HgS4TeZn4 (R3m) / DFT-PBEsol / E_f -0.56 eV per atom
Hf2Pd3Zn6Zr (Imm2) / TM (remark: doubtful: it includes the strain energy of another functional's geometry) / E_f -0.43 eV per atom